| Crystal | Space group | System | Method | Remark | Result |
|---|---|---|---|---|---|
| YbI2 | Pnnm, #58 | - | DFT-PBEsol | - | median of the energy distribution of optical transitions 6.499 eV |
| Ba4O2TeSe | Amm2 | on the lattice of Sr4O2TeSe | DFT-PBEsol | - | median of the energy distribution of optical transitions 5.589 eV |
| CdSe | I-43m, #217 | - | DFT-r2SCAN | - | median of the energy distribution of optical transitions 5.162 eV |
| Cu2SO3 | P21/c | +0.8% biaxial strain in the (010) plane | DFT-r2SCAN | - | median of the energy distribution of optical transitions 6.320 eV; strain energy E_s 0.359 meV per atom; mean in-plane stress σ_∥ (positive = tensile) 0.865 GPa |
| AuCs5O2Te | P4/mmm, #123 | - | LAK | - | median of the energy distribution of optical transitions 5.809 eV |
| VCsBr6 | F-43m, #216 | - | DFT-PBEsol | - | median of the energy distribution of optical transitions 1.117 eV |
| HfAg3F7 | R3m, #160 | - | revTPSS | - | median of the energy distribution of optical transitions 9.024 eV |
| LiAgCrO4 | I-4 | - | SG4 | - | median of the energy distribution of optical transitions 4.259 eV |
| cubic TiSrO3 | - | shear strain of +4.5% between the [001] and [110] directions | DFT-r2SCAN | - | median of the energy distribution of optical transitions 6.194 eV; strain energy E_s 9.230 meV per atom; shear stress 5.486 GPa |
| GaAgSeSO8 | C2/m, #12 | C2/m atomic arrangement with 100% mixed pairs | DFT-HSE06 | - | median of the energy distribution of optical transitions 12.28 eV |
| SnCaC2O6 | R-3, #148 | - | DFT (LDA) | - | median of the energy distribution of optical transitions 7.158 eV |
| Zr2N2Te | Immm | +3% biaxial strain in the (001) plane, other dimensions held | DFT-PBEsol | - | median of the energy distribution of optical transitions 3.399 eV; strain energy E_s 30.21 meV per atom; mean in-plane stress σ_∥ (positive = tensile) 8.042 GPa |
| Y2Se3 | P-3m1 | - | G0W0+BSE | - | median of the energy distribution of optical transitions 4.805 eV |
| VNbCaO6 | Cm, #8 | - | r2SCAN+rVV10 | - | median of the energy distribution of optical transitions 6.660 eV |
| ordered Al0.75In0.25N | Pm-3m, #221 | - | DFT-r2SCAN | - | median of the energy distribution of optical transitions 8.835 eV |
| BaAs2Nb2O9 | I4/mmm | - | rev-vdW-DF2 | - | median of the energy distribution of optical transitions 5.324 eV |
| CdPb3Se4 | Amm2, #38 | P = 4 GPa | r2SCAN+rVV10 | - | median of the energy distribution of optical transitions 3.039 eV |
| BiCd2SbO6 | R-3, #148 | - | MS2 | - | median of the energy distribution of optical transitions 6.266 eV |
| PtSn2HfS8 | P3m1, #156 | +3.6% (0001) biaxial strain, out-of-plane dimension fixed | rev-vdW-DF2 | - | median of the energy distribution of optical transitions 3.701 eV; strain energy E_s 28.30 meV per atom; mean in-plane stress σ_∥ (positive = tensile) 5.458 GPa |
| Ca4O2TeSe | Amm2, #38 | - | DFT-PBEsol | - | median of the energy distribution of optical transitions 5.408 eV |
| Li2BaSiO4 | I-42m | -2% biaxial strain in the (100) plane | G0W0+BSE | - | median of the energy distribution of optical transitions 10.82 eV |
| GaBi3S3Te3 | Pm, #6 | (001) biaxial strain, ε = +1.2% | r2SCAN+rVV10 | - | median of the energy distribution of optical transitions 3.070 eV; strain energy E_s 1.693 meV per atom; mean in-plane stress σ_∥ (positive = tensile) 0.771 GPa |
| TiO2 | P63/mmc, #194 | - | HSE06+BSE | - | median of the energy distribution of optical transitions 4.823 eV |
| SbInO3 | Cm, #8 | - | DSH | doubtful: the result may have an error that comes from the set-up or the analysis | median of the energy distribution of optical transitions 10.04 eV |